DFT results

Crystal & System & Functional & Remark & Dopant segregation energy from the center of the film (negative when segregation is favored) [eV per Ti] \\
\hline
unsupported 6-cation-layer ZrO2 (101) slab cleaved from the tetragonal P42/nmc phase & indexed on a 3.6 × 3.6 × 5.2 Å cell, with 2 H2O taken up on each face, doped with 1 Ti for Zr per 45 Å² cell, dopants in the outermost cation layer & r2SCAN+rVV10 & this method missed its lab check & -0.458 \\
substrate-free HfO2 film with a thickness of 6 cation layers, cut parallel to the (010) plane of the polar Pca21 crystal & polar axis c, 2×1 cell, bare, doped with 1 Ti for Hf per 53 Å² cell, dopants in the second cation layer at the face with the higher vacuum level before doping & r2SCAN+rVV10 & this method missed its lab check & -0.461 \\